First-principles data

- monoclinic Mg₂Hg₆SeSTe₆ (space group Pm): GGA-PBEsol calculated electronic band gap 0.00 eV
- W3Pd (space group Pm-3n): LAK calculated electronic band gap 0.00 eV
- monoclinic CaYS₂ (space group C2/m): HSE calculated electronic band gap 0.00 eV
- orthorhombic Cu₈GaSi₂ (space group Immm): HSE calculated electronic band gap 0.00 eV
- tetragonal SrCo₂GeP (space group I4mm): HSE calculated electronic band gap 0.00 eV
- tetragonal ZrAgAl (space group I4mm), (100) face, 10.6 Å film: HSE calculated electronic band gap 0.00 eV
- monoclinic Ag₃Hg₂In₃Te₄Se₄ (space group P2): r²SCAN calculated electronic band gap 0.17 eV
- tetragonal Rb₂CaH₄ (space group I4/mmm): evGW0@r²SCAN calculated electronic band gap 6.51 eV
- monoclinic MoVSe₄ (space group Pm), two-dimensional (2D) nanosheet, 1 layer: r²SCAN calculated electronic band gap 0.00 eV
- tetragonal Y₂RhAl₄Ge₂ (space group I4/mmm), (100) face, 6.2 Å film: HSE calculated electronic band gap 0.00 eV
- orthorhombic dimolybdenum carbide (space group Pnnm): HISS calculated electronic band gap 0.00 eV [experimental value: Mo2C (phase not stated): band gap 0 eV (a metal, no gap)]
- CaRhSi (space group P4/nmm), (100) surface, 14.3 Å film: HISS calculated electronic band gap 0.00 eV
- hexagonal CaLaPt₄In₂ (space group P6̄m2): HISS calculated electronic band gap 0.00 eV
- orthorhombic Pd₃Sb₂ (space group Ibam), (010) face, 10.9 Å film: HSE calculated electronic band gap 0.00 eV
- YInSn (space group P3m1): HSE calculated electronic band gap 0.00 eV
- HfZrSbAs (space group P-6m2), (11-20) surface, 7.7 Å film: HSE calculated electronic band gap 0.00 eV
- CuFeSb, slab model of the (112̄0) surface, about 8 Å thick, with Ag for the outermost Cu: GGA-PBEsol calculated electronic band gap 0.00 eV
- monoclinic In₂Sb₂S₃Te₃ (space group Pm): MGGAC calculated electronic band gap 0.00 eV
- Li8Pb3 (space group C2/m), (110) surface, 12.1 Å film: r²SCAN calculated electronic band gap 0.00 eV
- Mg₂Er Laves phase: HSE calculated electronic band gap 0.00 eV
- monoclinic titanium dichloride (space group C2/m), two-dimensional (2D) nanosheet, 2 layers: r²SCAN+D3(BJ) calculated electronic band gap 0.37 eV
- tetragonal CsBr₂F (space group P4/mmm): HISS calculated electronic band gap 3.95 eV
- monoclinic Pt₈Sb (space group C2/m): HSE calculated electronic band gap 0.00 eV
- cubic CuInSn (space group F4̄3m), (110) face, 17.8 Å film: HISS calculated electronic band gap 0.00 eV
- tetragonal HfPd₂Ag (space group P4/mmm), (110) face, 9.6 Å film: HSE12s calculated electronic band gap 0.00 eV
- orthorhombic SrCaInN (space group Cmcm), (001) face, 4.9 Å film: HSE (remark: doubtful) calculated electronic band gap 0.35 eV
- tetragonal Ti₄CrGa₃ (space group I4/mmm), (100) face, 6.4 Å film: HSE calculated electronic band gap 0.00 eV
- tetragonal Hf₅Ru₄Ni (space group P4/mmm), (101) face, 12.5 Å film: HISS calculated electronic band gap 0.00 eV
- cubic BaSrAgSb (space group F4̄3m): HSE calculated electronic band gap 0.43 eV
- monoclinic B₄P₂AsSb (space group Cm), (010) face, 5.0 Å film: r²SCAN (remark: doubtful: the cell isn't fully relaxed) calculated electronic band gap 0.19 eV
- cubic TiNiSb (space group F4̄3m), (110) face, 8.3 Å film: HSE calculated electronic band gap 0.00 eV
- Y₃Sb₂Te, slab model of the (101̄0) surface, about 11 Å thick ({211} on the underlying cubic axes), with Lu for the outermost Y: HSE calculated electronic band gap 0.00 eV